r2SCAN meta-GGA predicts that rhombohedral Ca2La3Sb3O14 (space group R-3m) has a DOS effective mass md* of the conduction band of 0.44 m0, an effective density of states in the conduction band at 300 K of 7.4e+18 cm⁻³, an energy distance from the lowest conduction band to the next of 2.25 eV, a hole mass of 3.7 m0, a density-of-states mass md* for holes of 6.7 m0 and a NV (300 K) of 4.4e+20 cm⁻³.
r2SCAN+rVV10 predicts that trigonal CsPbAsCl6 (space group P312) has an As–Cl nearest-neighbor distance of 2.51 angstrom, a Pb–Cl nearest-neighbor distance of 2.88 angstrom and a Cs–Cl nearest-neighbor distance of 3.42 angstrom.
r2SCAN meta-GGA gives hexagonal SrPd3Zn2 (space group P6/mmm) a bare plasma frequency ωpl of 5.24 eV, an rms band velocity at the Fermi level of 8.32 ×10⁵ m/s, an electrical resistivity times electron MFP of 15.7 ×10⁻¹⁶ Ω m², a lowest plasma frequency ωp of 3.58 eV, a highest plasma frequency ωp in any direction of 7.54 eV and a resistivity scaling figure of merit ρλ for the best axis of 8.52 ×10⁻¹⁶ Ω m².
r2SCAN+U predicts that tetragonal AgCuF3 (space group P4/mmm) has a net spin moment of 0.00 μB per atom.
r2SCAN+U gives monoclinic YCoF6 (space group C2) an average QTAIM charge of Y of 2.43 e, an average QTAIM charge of Co of 2.04 e and an average QTAIM charge of F of -0.75 e.
r2SCAN meta-GGA gives RuNb4S8 (space group P63/mmc) an average QTAIM charge of Ru of 0.70 e, an average QTAIM charge of Nb of 1.58 e and an average QTAIM charge of S of -0.88 e.
r2SCAN+rVV10 shifted to the HSE06 gap predicts that Rb3La2YS6 (space group C2/m) has a refractive index extrapolated to infinite wavelength of 2.13, a high-frequency dielectric constant of 4.52, a RI at 589 nm of 2.22, a Δn (long-wavelength limit) of 0.096, a Δn(589 nm) of 0.119 and an Abbe number Vd of 15.
r2SCAN+U predicts that orthorhombic Sr2YAlCr2O7 (space group Ima2) has a net spin moment of 0.00 μB per atom.